PBEsol + dilute-defect thermodynamics predicts that Al3Zr4 [P6/mmm] (0.2 at.% excess Zr) (remark: the same calculation in r2SCAN missed its lab check on diffusion in compounds) has a c-axis effective activation energy for diffusion mediated by Zr vacancies at 300 °C, E_f + Em of 3.12 eV.